DFT-PBEsol run on C at the coincidence interface of Al(111) with Al2-terminated α-Al2O3(0001), one solute atom per 0.83 nm², matched at 3:1 surface cells, rotated by 30°, Al2O3 strained by 2.8% and 2.8% (remark: not checked against measurements; an idealized interface, with no sites tried inside the Al2O3; the interface's composition is only metastable; a lower, rearranged form isn't counted) finished: min E_seg vs. interstitial solute in bulk Al (E_seg < 0: segregation favored) = -0.46 eV
DFT-r2SCAN run on Al (fcc) sigma-3 (111)[1-10] symmetric tilt grain boundary containing O, substituting for Al 1.7 Å from the boundary plane, one solute atom per 0.83 nm² (remark: this method missed its lab check; the solute relaxes over 1 Å off that site) finished: segregation energy from interstitial solution in bulk aluminum (negative when the solute is bound) = 0.53 eV